Compound, Space group, Case, Method, Result
2H-NbSe2, P63/mmc, +3% shear strain between [1-100] and [0001], HSE06+D3(BJ), electronic density of states near the Fermi level (within about 0.2 eV) 0.730 states/eV per atom; strain energy 0.688 meV atom⁻¹; τ 0.318 GPa
ZnYAl4, Immm, -, HSE06, electronic density of states near the Fermi level (within about 0.2 eV) 0.272 states/eV per atom